Computed values

formula  space group  system  theory  remark  net magnetic moment of the simulation cell (spin only) [Bohr magnetons]  highest spin magnetic moment among all atomic sites [Bohr magnetons]
molybdenum(VI) tetrachloride oxide  #79  point defect F_O, 1 in 4  rVV10  -  1  0.275
CuKS  #194  point defect Ba_K, 1 in 8  PBEsol+D3(BJ)  doubtful  0.000  0.000
SrWO4  C2/c  Ta substituting for Sr, 1 in 4  TASK  -  0.999  0.291
BaSr2GaO4F  I4/mcm  Ge substituting for Ga, 1 in 4  r2SCAN  -  1  0.153
bismuth monobromide  #2  point defect Pb_Bi (site 1 of 4), 1 in 16  MGGAC  -  0.994  0.318
Ge₂O₈ScTa  #82  neutral point defect Vac_Ge (site 2 of 2), 24-atom cell  r2SCAN  -  4  0.794
Al₂GaIn₃P₆  #6  neutral point defect Vac_P (site 5 of 6), 24-atom cell  r2SCAN  doubtful: the moment doesn't fit the electron count, so bands are partly filled on this k-mesh  0.782  0.103
lithia  #136  point defect N_O, 1 in 8  AK13  -  0.999  0.586
Cu₂LaO₄Y  #164  point defect N_O (site 2 of 2), 1 in 16  WC  -  1  0.436
In₂N₆Sc₃Y  #164  neutral point defect Vac_In, 36-atom cell  PBEsol  doubtful: the moment doesn't fit the electron count, so bands are partly filled on this k-mesh  1.79  0.237
Cu₅Na₈O₁₀  #8  neutral point defect Vac_Cu (site 2 of 3), 46-atom cell  HISS  -  3  0.720
orthorhombic silicon disulfide  -  point defect Sb_Si, 1 in 12  rVV10  -  1  0.205